DFT results

Crystal	Symmetry	Theory	Heat of formation [eV atom⁻¹]
Ba3Ce2UP6	C2/m	r²SCAN+rVV10	-1.41
tetragonal Gd5In3	I4/mcm, #140	r2SCAN	-0.51
Ni3InN	Pm-3m	r2SCAN	-0.14
monoclinic C5H6N4O5	P21/c, #14	r²SCAN+rVV10	-0.21
tetragonal Sr2LaInO	P4/mmm, #123	r²SCAN+rVV10	-1.53
triclinic Zr2ON2	P1, #1	r2SCAN	-2.40
tetragonal Ba2SrAg3Bi4	P-4m2, #115	r²SCAN+rVV10	-0.62
tetragonal K2CoH5	P4/mmm, #123	r2SCAN	-0.22
triclinic C24H38Cu4I6N4O4	P-1, #2	r²SCAN+rVV10	-0.19
monoclinic NaCa2LaS4	P2/m, #10	r2SCAN	-2.27
monoclinic Ca2ZrWO6	P21/c, #14	r²SCAN+U	-3.14
orthorhombic Na3BaSr2BiAs2	Amm2, #38	r²SCAN+rVV10	-1.01
cubic Cs3Sn4Br12	Im-3m, #229	r²SCAN+rVV10	-1.22
monoclinic BaCaGa	C2/m, #12	r2SCAN	-0.33
YZn2Si2	I4/mmm	r2SCAN	-0.36
monoclinic Pd8B2Sb	C2/m, #12	r2SCAN	-0.24
triclinic C20H44Li2N4	P-1, #2	r²SCAN+rVV10	-0.17
Mn6O11F	P1	r²SCAN+U	-1.90
orthorhombic H2Te2O3F4	Fdd2, #43	r²SCAN+rVV10	-1.66
Au8In3	C2/m	r2SCAN	-0.14
cubic BaPdSi	P213, #198	r2SCAN	-0.80
rhombohedral Sr2LaNi9	R-3m, #166	r2SCAN	-0.06
monoclinic Ba2GaAsO	P21/m, #11	r²SCAN+rVV10	-1.68
tetragonal MoNi9Al2	P4/mmm, #123	r2SCAN	-0.30